Computed values

When intermetallic TaMo [Cmmm] is calculated with PBE, the lowest zone-center optical phonon frequency (negative if imaginary) is 167.7 cm^-1.
When cubic lanthanum aluminium oxide [Pm$\bar{3}$m] is calculated with r²SCAN+D4, the CBM effective mass is 0.54 m_0.
We ran PBEsol on wurtzite Si$_{0.5}$Ge$_{0.5}$ and found that its computed direct band gap is 0.405 eV.
We ran LDA on the tungsten molybdenum chromium nitride W$_2$MoCrN$_4$ [P$\bar{3}$m1] (remark: doubtful) and found that its C33 is 859.5 GPa, its C44 is 258.9 GPa, its Poisson's ratio from the Hill-averaged bulk and shear moduli is 0.244, its polycrystalline P-wave velocity is 7.704 km s⁻¹, its aggregate shear-wave velocity V$_S$ is 4.485 km s⁻¹ and its Debye temperature derived from elastic moduli is 702.6 K.